At the RPBE on rescaled rev-vdW-DF2 geometries level, Mo substituting for one W atom at a depth of 4.4 Å in W(110) (remark: the same calculation in rev-vdW-DF2 missed its lab check on pure metals) shows a formation energy of substitutional Mo on the W site (referenced to the elemental solids) of -0.03 eV.

According to PBEsol on r²SCAN geometries, an Ir atom occupying an Zr site in amorphous Ru50Zr50 (mean over sites) (remark: not checked against measurements; a learned potential made the glass; only 1 site gave a value) has a substitutional energy with respect to bulk iridium and bulk zirconium of 1.21 eV.

According to RPBE on rescaled rev-vdW-DF2 geometries, O in place of one Si atom in the top plane of the Si/Ti-terminated C54-TiSi2(131) surface (axes a < b < c, O relaxes off the site) (remark: the same calculation in rev-vdW-DF2 missed its lab check on pure metals) has a formation energy of substitutional O on the Si site relative to H2O(g) − H2(g) and Si(s) of -1.08 eV and a segregation energy E_seg with respect to the same type of site at a depth of 4.6 Å (negative if this site is favoured) of -3.21 eV.

According to r²SCAN+rVV10 on rescaled rev-vdW-DF2 geometries, P in place of one Nb atom 2.2 Å below the Nb(110) surface (remark: the same calculation in rev-vdW-DF2 missed its lab check on pure metals) has an energy change on replacing one niobium atom with phosphorus drawn from gaseous PH3 less 3/2 H2, the removed atom going to solid niobium of -1.05 eV and a segregation energy E_seg with respect to the same type of site at a depth of 4.6 Å (negative if this site is favoured) of 0.49 eV.

According to BEEF-vdW on rescaled rev-vdW-DF2 geometries, In-substituted Ru(10-10) (one host atom replaced in the top layer) (remark: the same calculation in rev-vdW-DF2 missed its lab check on pure metals) has an energy change on replacing one ruthenium atom with indium drawn from gaseous InH3 less 3/2 H2, the removed atom going to solid ruthenium of -3.34 eV and a segregation energy E_seg with respect to the same type of site at a depth of 4.6 Å (negative if this site is favoured) of -2.39 eV.

At the r²SCAN+rVV10 on rescaled rev-vdW-DF2 geometries level, the C_Ni substitutional defect 0.7 Å beneath the Ni-terminated (100) surface of δ-Ni2Si (axes b < a < c, C relaxes off the site) (remark: the same calculation in rev-vdW-DF2 missed its lab check on pure metals; the clean slab may be magnetic) shows a substitutional incorporation energy of C from CH4 gas, with 2 H2 released and the displaced Ni placed in ferromagnetic solid Ni of 3.87 eV.

According to r²SCAN+rVV10 on rescaled rev-vdW-DF2 geometries, F-substituted Mo(100) (one host atom replaced in the top layer) (F relaxes off the site) (remark: the same calculation in rev-vdW-DF2 missed its lab check on pure metals; metastable, as the impurity lies lower away from the site) has a F_Mo defect formation energy with chemical potentials fixed by gas-phase HF minus ½ H2 for F and the elemental solid for Mo of -0.57 eV and a segregation energy E_seg with respect to the same type of site at a depth of 4.6 Å (negative if this site is favoured) of -4.71 eV.

According to r²SCAN+rVV10 on rescaled rev-vdW-DF2 geometries, Si substituting for one Ir atom at a depth of 1.8 Å in Ir(100) (remark: the same calculation in rev-vdW-DF2 missed its lab check on pure metals; the real surface reconstructs, unlike this one) has a formation energy of substitutional Si on the Ir site (referenced to the elemental solids) of -0.58 eV and a segregation energy E_seg with respect to the same type of site at a depth of 3.8 Å (negative if this site is favoured) of -0.34 eV.

At the RPBE on rescaled rev-vdW-DF2 geometries level, Si in place of one Ta atom 0.9 Å below the N-terminated ε-TaN(10-11) surface (remark: the same calculation in rev-vdW-DF2 missed its lab check on pure metals) shows a formation energy of substitutional Si on the Ta site (referenced to the elemental solids) of 1.73 eV and a segregation energy E_seg with respect to the same type of site at a depth of 3.3 Å (negative if this site is favoured) of -0.84 eV.

According to rev-vdW-DF2, F_Al in the topmost plane of θ-CuAl2(001) (Al termination) (F relaxes off the site) (remark: this method missed its lab check on pure metals; metastable, as the impurity lies lower away from the site) has a F_Al defect formation energy with chemical potentials fixed by gas-phase HF minus ½ H2 for F and the elemental solid for Al of -1.37 eV and a segregation energy E_seg with respect to the same type of site at a depth of 4.7 Å (negative if this site is favoured) of -1.61 eV.

At the BEEF-vdW on rescaled rev-vdW-DF2 geometries level, F in place of one Ni atom 1.4 Å below the Al-terminated NiAl(100) surface (F relaxes off the site) (remark: the same calculation in rev-vdW-DF2 missed its lab check on pure metals; the clean slab may be magnetic; metastable, as the impurity lies over 1 eV lower away from the site) shows a formation energy of substitutional F on the Ni site, with μ_F from gas-phase HF − ½ H2 and μ_Ni from ferromagnetic bulk Ni of 1.53 eV.

At the BEEF-vdW on rescaled rev-vdW-DF2 geometries level, N in place of one Ni atom 4.0 Å below the Ni/Si-terminated NiSi(111) surface (axes b < a < c, N relaxes off the site) (remark: the same calculation in rev-vdW-DF2 missed its lab check on pure metals) shows an energy to replace one nickel atom with nitrogen, referred to gaseous NH3 less 3/2 H2 and to ferromagnetic solid nickel of 2.61 eV.